[r2SCAN+D3(BJ)] monoclinic CdSnZnO3 (space group P21/m), neutral Cd antisite on the Sn site, supercell of 24 atoms: mean radial displacement of the defect's first coordination shell (positive outward) = 0.138 Å, maximum change in position of a host atom = 0.467 Å
[DFT-HSE06] trigonal CdHg3Zn2S6 (space group P3m1), neutral S monovacancy (site 1 of 6), supercell of 36 atoms: mean radial displacement of the defect's first coordination shell (positive outward) = -0.325 Å, maximum change in position of a host atom = 0.570 Å